Computed values

C dangling bond back-bonded to three C atoms near the SiO₂/diamond(111) interface, 0.9 Å into the diamond from interface 2 | HISS (remark: one site in one model; the same calculation in HSE06 failed its lab check on Si and SiC) | transition level above valence band of diamond (+1/0): 0.09 eV | transition level above valence band of diamond (0/-1): 3.73 eV